Calculations on Ag₅Al (space group #189) with WC yield an average DOS within approximately ±0.2 eV of the Fermi level of 0.282 states/eV per atom.
Calculations on a sheet of AgBrCl (space group #8) (2 layers) with DFT-r2SCAN yield an average DOS within approximately ±0.2 eV of the Fermi level of 0.703 states/eV per atom.
With DFT-PBEsol, we obtain for the (001) surface of BiO₆Pb₂Ru (space group #14) (16.6 Å film) (remark: not the ground state) an average DOS within approximately ±0.2 eV of the Fermi level of 0.309 states/eV per atom, a spin polarization near EF of 12.03 % and a largest local spin magnetic moment μ_spin of 1.397 μ_B.
Calculations on the (112̄0) surface of CHf₂Se (space group #160) (8.4 Å film) with DFT-PBEsol yield an average DOS within approximately ±0.2 eV of the Fermi level of 0.437 states/eV per atom.
Calculations on AsP (space group P2/m) with rMGGAC yield an average DOS within approximately ±0.2 eV of the Fermi level of 0.109 states/eV per atom.
With EV93, we obtain for the (001) surface of Rh2AsSb (space group P21/c) (8.7 Å film) an average DOS within approximately ±0.2 eV of the Fermi level of 0.664 states/eV per atom.
With DFT-PBEsol, we obtain for the (100) surface of AgSr₈ (space group #139) (6.8 Å film) an average DOS within approximately ±0.2 eV of the Fermi level of 1.275 states/eV per atom.
Calculations on the (112̄0) surface of GeLa₂Ni₂Si (space group #187) (6.1 Å film) with DFT-HSE06 yield an average DOS within approximately ±0.2 eV of the Fermi level of 0.730 states/eV per atom.
Calculations on a (110) film of ZrRhCuIn (about 9 Å thick, with Co for the outermost Cu) with DFT (LDA) yield an average DOS within approximately ±0.2 eV of the Fermi level of 0.757 states/eV per atom.
Calculations on ErFS (space group #129) with v2-sregTM (remark: not the ground state) yield an average DOS within approximately ±0.2 eV of the Fermi level of 1.652 states/eV per atom, a spin polarization near EF of -94.57 % and a largest local spin magnetic moment μ_spin of 2.842 μ_B.
With DFT-r2SCAN, we obtain for the (110) surface of Ba₂IrO₆ (space group #225) (5.7 Å film) an average DOS within approximately ±0.2 eV of the Fermi level of 0.762 states/eV per atom.
Calculations on a (100) film of Ir₂Ti₂Y (about 8 Å thick (on the ordered crystal's own axes), with Co for the outermost Ir) with DFT-r2SCAN yield an average DOS within approximately ±0.2 eV of the Fermi level of 1.162 states/eV per atom.